[DFT-HSE06] AlTa4W5 (No. 123), -2.4% biaxial strain in the (100) plane: average DOS within approximately ±0.2 eV of the Fermi level = 0.537 states/eV per atom, E_strained − E_unstrained = 24.14 meV atom⁻¹, avg. in-plane stress (+ = tension) = -10.34 GPa